Formula, Space group, Method, Heat of formation [eV per atom]
MgZnO₂, No. 33, r2SCAN+rVV10, -2.3